Simulation summary

Crystal; Symmetry; System; Theory; Remark; Result
bare (001)-oriented monoclinic HfO2, reconstructed; -; recoil ejection of O from the surface, O atom 1.59 Å below the topmost atom, with 3 O-Hf bonds to the surface, 12.32 eV recoil along the outward surface normal, 1.06 nm² cell, 0 K, single trajectory; r2SCAN molecular dynamics; -; "net upward shift of the oxygen atom 4.47 fs into the trajectory 0.54 Å; net upward shift of the oxygen atom 9.2 fs into the trajectory 1.08 Å; net upward shift of the oxygen atom 13.49 fs into the trajectory 1.52 Å; net upward shift of the oxygen atom 19.48 fs into the trajectory 2.05 Å; net upward shift of the oxygen atom 26.45 fs into the trajectory 2.58 Å; net upward shift of the oxygen atom 33.08 fs into the trajectory 3.01 Å"
monoclinic Ga2O3; -; pair made of substitutional Hf on the Ga site and an O self-interstitial, -1 charge state, on the gallium site with 6 oxygen neighbors between 1.94 and 2.07 Å; r²SCAN; -; "Ga Bader charge (one atom, 2.9 Å from the defect center) 1.91 e; mean net Bader charge of 2 oxygen atoms located 3.1 Å from the center of the defect (algebraically lower of 2 site types there) -1.33 e; Bader charge on a single O atom at 3.1 Å from the defect centre, the higher of 2 distinct values there -1.27 e; Ga Bader charge (one atom, 3.5 Å from the defect center) 1.99 e; avg. Bader charge (2 O sites, 3.6 Å from defect center) -1.31 e; Ga Bader charge (one atom, 3.9 Å from the defect center) 1.99 e"
elementary step CH3OH* + * → CH3* + OH* on Al-terminated Ni2Al3(10-11); -; -; harmonic transition-state theory on r2SCAN+rVV10//rev-vdW-DF2; the same calculation in rev-vdW-DF2 missed its lab check on barriers; "log10 k_fwd (s⁻¹) at 200 °C 5.2; log10 k_fwd (s⁻¹) at 300 °C 6.7; log10 k_fwd (s⁻¹) at 400 °C 7.9; 300 °C reverse rate constant per site at unit coverages, log10(k/s⁻¹) -15.0; log10 of the fraction of gas-phase collisions with the surface that lead to reaction at 300 °C -0.8"
gas-phase ligand-exchange reaction NbHF4 + SiH4 → NbH2F3 + SiH3F; -; -; r2SCAN-D4//ωB97X-D3(BJ); not checked against measurements; enthalpy of activation at 298 K (singlet pathway, from separated reactants) 70.3 kJ mol⁻¹
AlAs; F-43m; primary knock-on aluminum atom, coordination 4 As, 144-atom box, 0 K, recoil angle ≈3° to [111] and 3° to a PKA-to-neighbor bond vector, impact parameter b = 0.1 Å for As 2.5 Å ahead; r2SCAN molecular dynamics; -; "largest single-atom E_kin excluding the struck atom, following a recoil of 20.6 eV 12.8 eV; largest single-atom E_kin excluding the struck atom, following a recoil of 22.6 eV 14.2 eV; largest single-atom E_kin excluding the struck atom, following a recoil of 24.8 eV 15.8 eV"
antiparallel bilayer of CdI2-type ZnBr2 on ZrSe2 in AbC CbA stacking; -; sites labeled bottom to top, uppercase for anions and lowercase for cations, strained to the same lattice parameter; rev-vdW-DF2; "not checked against measurements; sensitive to the choice of valence shells"; "stacking energy ΔE_stack relative to the AbC AcB registry 66.13 meV per unit cell; vertical distance between the nearest atomic planes of adjacent layers 3.718 Å"
monoclinic ZrO2; P21/c; Si on Zr's site next to Ti on Zr's site, charge +1, spin 1/2, about C1 symmetry, nucleus: Zr with 7 O at 2.04 to 2.28 Å, 2.18 Å from the atom with the most spin; HSE; "a lower, rearranged state exists; the isotropic part is numerically unsure by about 3 MHz; the isotropic part lacks core polarization"; isotropic hyperfine parameter a for zirconium-91 5.79 MHz
oxidation of the Ga–P bond in the GaP cluster model Ga(OH)2(H2O)-PH2 by Cl2 in aqueous solution; -; 3 additional explicit water molecules, 1 M etchant, stepwise oxidation; ωB97M-V/SMD//B3LYP-D4; "this method missed its lab check; in ωB97M-V/SMD it lies below a neighboring minimum, so is no barrier from that side; includes the metal's uptake of water; the metal may hold too few waters"; free energy of the second transition state (Ga–P bond breaking) relative to the isolated reactants at 25 °C -228.1 kJ mol⁻¹
elementary step Ni(C2H5)Cl* + * → NiCl* + C2H5* on Al-terminated NiAl(100); -; -; r2SCAN+rVV10//rev-vdW-DF2; the same calculation in rev-vdW-DF2 missed its lab check; forward activation barrier from the adsorbed reactant 0.59 eV
free-standing HfO2 slab (parent phase: polar orthorhombic Pca21, orientation: (010), cation layers: 6); -; polar axis c, 2×1 cell, bare, doped with 2 Al for Hf and 1 O vacancy per 53 Å² cell, dopants in the outermost cation layer at the face with the higher vacuum level before doping; r2SCAN+rVV10; "this method missed its lab check; the doped film is only metastable with the dopants in the middle"; E(Al in the given layer) − E(Al at the film center) -0.558 eV per Al
Ge; Fd-3m; ordered alloy formed by replacing 1 out of every 16 Ge atoms with Be, charge-neutral Ge15Be cell with R3m symmetry, under [111] uniaxial tensile stress, remaining stresses zero; r²SCAN; on a coarse k-mesh that may miss the band edges; band gap at the r2SCAN peak stress (highest occupied to lowest unoccupied level, zero if the solute adds carriers) 0.00 eV
HfSiO4; I41/amd; pair made of a Si-on-Hf antisite and a Si-on-Hf antisite, charge -1, spin 1/2, about C1 symmetry, nucleus: O with 2 Si at 1.60 to 1.63 Å, 2.75 Å from the atom with the most spin; HSE; this charge is never the stable one; "principal component of A(¹⁷O) with the smallest absolute value -61.2 MHz; ¹⁷O principal hyperfine coupling constant (middle by magnitude) -61.3 MHz; oxygen-17 hyperfine interaction tensor eigenvalue farthest from zero -80.9 MHz; A_iso^core(¹⁷O) 3.93 MHz"
a-InGaZnO (In:Ga:Zn = 3:1:1); -; "In atom (with a share of the trapped electrons; neighbours O at 2.22, 2.25, 2.29 and 2.44 Å; nearest metal Ga at 2.60 Å; 2.46 Å from the defect) at an O vacancy holding one H (charge -1; as H on metal; the missing O was bonded to 4 In; nearest metals In at 2.2 Å, In at 2.3 Å, In at 2.5 Å, In at 2.6 Å and Ga at 3.5 Å)"; LAK ΔSCF on r2SCAN geometries; "not checked against measurements; a learned potential made the glass; it may ionize in a larger cell; metals trap two of the electrons, and in HSE06 such forms are almost never as stable as charge +1; without the cell's charged background, about 0.2 eV higher per unit of positive charge"; indium 3d core-level binding energy minus its mean value in the film without defects -0.12 eV
polar orthorhombic (Pca21) Hf0.5Zr0.5O2 with Mg on 6.25% of the cation sites and compensating vacancies on 3.12% of the O sites; -; (001) film at +2% biaxial strain, one quasi-random Hf15Zr15Mg2O62 cell, uniform polarization reversal with oxygen crossing the cation planes, through Pbcm; GGA-PBEsol; not checked against measurements; "ferroelectric switching energy barrier 153.4 meV per formula unit; energy difference between the reversed and initial states at fixed dopant positions 17.8 meV per formula unit; spontaneous polarization Ps (half the switched charge along c) 69.8 μC cm⁻²"
gaseous PH2Cl; -; name: chlorophosphine; G0W0@ωB97X-D3(BJ)//ωB97X-D3(BJ); not checked against measurements; "EB of occupied level 6 (numbered from the HOMO, degenerate levels grouped) 20.7 eV; EB of occupied level 7 (numbered from the HOMO, degenerate levels grouped) 26.0 eV"
a-InGaZnO (In:Ga:Zn = 10:1:1); -; "O atom (bonded to 4 In; 3.59 Å from the defect) at an O vacancy (charge +2; the missing O was bonded to 4 In; nearest metals In at 2.1 Å, In at 2.2 Å, In at 2.5 Å, In at 2.6 Å and Zn at 3.4 Å)"; r²SCAN; "such values missed their lab check; a learned potential made the glass"; "¹⁷O quadrupole coupling C_Q (eQV_zz/h) 2.47 MHz; EFG asymmetry parameter η 0.29"